LDA predicts that a (010)-oriented surface of Al<sub>8</sub>KY (C2/m, No. 12) (film thickness 6.4 Å) has an E<sub>vac</sub> − E<sub>F</sub> of 4.04 eV.
LDA gives a sheet of YVS6 (Pm) (2 layers) (remark: doubtful) an E<sub>vac</sub> − E<sub>F</sub> of 6.05 eV.
LDA gives a (100)-oriented surface of GaSbTi (Fdd2, No. 43) (film thickness 3.9 Å) an E<sub>vac</sub> − E<sub>F</sub> of 4.53 eV.
PBEsol predicts that a (010)-oriented surface of Co<sub>2</sub>NiSi<sub>2</sub>V (P2<sub>1</sub>/m, No. 11) (film thickness 5.3 Å) has an E<sub>vac</sub> − E<sub>F</sub> of 4.88 eV.
PBE gives the (110) surface of beta1-Cu3Al (Fm-3m) (6.2 Å film) an E<sub>vac</sub> − E<sub>F</sub> of 4.65 eV.
r²SCAN predicts that a slab cut parallel to the (0001) plane of Ti (ca. 12 Å thick, outermost titanium exchanged for aluminum) has an E<sub>vac</sub> − E<sub>F</sub> of 4.52 eV.
PBE predicts that a (100)-oriented surface of gamma-N<sub>3</sub>Nb<sub>4</sub> (film thickness 10.9 Å) has an E<sub>vac</sub> − E<sub>F</sub> of 3.17 eV.
PBEsol predicts that a 2D form of ordered Ta<sub>0.75</sub>Nb<sub>0.25</sub>S<sub>2</sub> has an E<sub>vac</sub> − E<sub>F</sub> of 6.02 eV.